Computed values

Compound & System & Method & Remark & Result \\
\hline
free-standing (-111) slab of monoclinic (P21/c) HfO2 with 6 cation layers & 2×1 cell, bare, doped with 2 Y for Hf and 1 O vacancy per 87 Å² cell, dopants in the middle layers & r2SCAN on r2SCAN+rVV10 geometries & not checked against measurements & solution energy relative to bixbyite Y2O3 and monoclinic HfO2 0.838 eV per Y; size of the change in the vacuum-level discontinuity caused by doping 0.21 eV \\
freestanding (101)-oriented tetragonal ZrO2 (P42/nmc) thin film with a thickness of 6 cation layers & indexed on a 3.6 × 3.6 × 5.2 Å cell, bare, doped with 1 Y for Zr and 1 interstitial H per 45 Å² cell, dopants in the second cation layer & PBEsol on r2SCAN+rVV10 geometries & not checked against measurements & ΔE_sol for host + bixbyite Y2O3 + H2O → doped host + monoclinic ZrO2 -0.218 eV per Y; change in vacuum-level offset upon doping (face nearer the dopants minus far face) 0.28 eV \\